Calculated properties

[r2SCAN, against HSE06's band edges] wolframite-type ScTaO4 (P2/c, no. 13), magnesium at the scandium position (MgSc): defect's acceptor level, above the valence-band top = 1.03 eV
[r2SCAN+rVV10, against HSE06's band edges] Mg3ZrSn4I18 (P3, no. 143), indium at the tin position (InSn) (remark: relaxed again to a c axis 9% shorter than its try's): defect's acceptor level, above the valence-band top = 1.15 eV, defect's deepest level, from the nearer band edge = 0.85 eV